HSE06 gives Ta3Te (space group Pm-3n) a volume of 18.1 A^3/atom.
rVV10 predicts that ThOHBr (space group R-3m) has a hole conductivity effective mass (directional harmonic mean) of 0.756 m0, a Hill-averaged shear modulus GH of 29.31 GPa, a VRH-averaged elastic modulus E of 73.39 GPa, an elastic constant C11 of 161.8 GPa and an elastic constant C12 of 41.68 GPa.